Relaxed structures from a DFT study of the aqueous equilibrium [Co(NH3)3(H2O)3]²⁺ ⇌ [Co(NH3)3(OH)]⁺ + 2 H2O + H⁺

They can include metastable forms and fragments. Learned potentials proposed many of the starting structures.

A dissolved species with 12 outer waters (1 Co, 39 H, 3 N and 15 O atoms, charge +2, doublet), relaxed in B3LYP-D4 in a continuum of water:
58
pbc="F F F"
Co 0.164 -1.064 0.081
N 0.366 -2.694 1.215
H 0.611 -3.524 0.67
H -0.492 -2.922 1.723
H 1.098 -2.583 1.921
N -0.06 0.542 -1.069
H 0.823 0.887 -1.461
H -0.487 1.318 -0.563
H -0.669 0.341 -1.867
N 1.939 -1.453 -0.734
H 2.683 -1.416 -0.031
H 2.208 -0.787 -1.463
H 1.953 -2.388 -1.153
O 1.077 0.211 1.825
O -1.633 -0.66 0.961
O -0.932 -2.426 -1.522
H 2.053 0.081 1.807
H -1.537 -0.686 1.947
H -1.161 -1.888 -2.316
H 0.948 1.174 1.642
H -0.275 -3.1 -1.806
H -2.316 -1.329 0.711
O -0.833 -0.618 3.546
H -1.159 0.109 4.098
H -0.018 -0.269 3.105
O -1.822 -0.615 -3.393
H -2.703 -0.46 -2.974
H -2.005 -0.85 -4.315
O -1.39 3.607 -0.154
H -2.065 2.88 -0.128
H -1.217 3.76 -1.095
O 3.801 0.041 1.408
H 4.397 0.166 2.162
H 3.758 0.921 0.961
O -4.071 -0.247 -1.855
H -4.968 -0.276 -2.221
H -3.978 -1.059 -1.302
O 3.247 2.403 0.095
H 2.379 2.671 0.497
H 3.811 3.19 0.122
O -3.14 1.541 0.128
H -3.554 1.088 -0.637
H -2.571 0.836 0.512
O 0.958 4.485 3.511
H 0.854 3.973 4.328
H 1.813 4.933 3.614
O 0.847 2.878 1.264
H 0.883 3.458 2.059
H 0.056 3.162 0.743
O -3.301 -2.387 -0.29
H -3.745 -3.197 0.002
H -2.485 -2.661 -0.779
O 1.123 -4.189 -2.069
H 1.354 -4.345 -2.998
H 1.017 -5.076 -1.69
O 2.743 1.113 -2.28
H 2.969 1.652 -1.485
H 2.657 1.749 -3.005
